Calculated properties

r2SCAN run on amorphous InGaZnO4 of low density (5.24 g/cm³), Ga atom (bonded to 4 O; 3.25 Å from the defect) at an O vacancy (charge 0; the missing O was bonded to 2 Ga and 1 Zn; nearest metals Ga at 1.6 Å, Ga at 1.7 Å, Zn at 2.6 Å, Ga at 3.3 Å and Zn at 3.5 Å) (remark: not checked against measurements; a learned potential made the glass; with the core hole its sign may differ) finished: Ga 1s binding energy shift without final-state effects, relative to the Ga average in the defect-free film = 0.33 eV, initial-state Ga 1s core-level shift (CLS) from the same atom's binding energy in the pristine structure = 0.04 eV